Computed values

When Sn on the Ga site (site 2 of 4) in Ga₄Al₄As₅Sb₃ in P3m1 (substitution level 1/12) is calculated with N12 (remark: doubtful: it includes the strain energy of another functional's geometry), the substitution energy is 0.96 eV.

We ran HSE06 on LaY₃Cu₄S₄Te₄ in P1 and found that its density is 6.083 g/cm³, its mean distance to the nearest neighbour is 2.504 Å, its lattice constant a is 6.383 Å, its lattice constant b is 7.417 Å, its lattice constant c is 7.505 Å and its mean distance from Y to its 4 nearest neighbours is 2.819 Å.

We ran LDA on La on the Sr site (site 2 of 2) in Sr₃Cu₄As₄ in P3̄m1 (substitution level 1/9) (remark: doubtful: it includes the strain energy of another functional's geometry) and found that its substitution energy is -0.69 eV.

We ran MACE-MPA-0 (machine-learned potential) on a neutral O vacancy in LaCu₂BiO₂Te₂ in P4mm (32-atom supercell, elemental reference states) and found that its formation energy is 3.97 eV.

When LaVO4 in P21/c is calculated with HSE06, the formation energy is -3.14 eV/atom.

When the (010) facet of pucherite (BiVO₄) (film thickness 5.9 Å) is calculated with HSE06, the electron affinity is 4.22 eV.

When the AgSbS₂(001) surface in P2/c (film thickness 10.8 Å) is calculated with PBEsol, the electron affinity is 4.19 eV.

We ran r2SCAN on Ni on the Al site in Sr₂AlNbO₆ in Fm3̄m (substitution level 1/4) (remark: doubtful) and found that its substitution energy is 6.11 eV.